[r²SCAN] amorphous InGaZnO4 of low density (4.75 g/cm³), O atom (bonded to 2 In and 1 Zn; 3.08 Å from the defect) at an O vacancy holding one H (charge +1; as H on metal; the missing O was bonded to 2 In and 1 Ga; nearest metals Ga at 1.7 Å, In at 2.0 Å, In at 2.4 Å, Ga at 3.3 Å and Zn at 3.8 Å) (remark: such values missed their lab check; a learned potential made the glass): ¹⁷O quadrupolar coupling constant C_Q = 5.42 MHz, asymmetry parameter η of the electric field gradient tensor = 0.53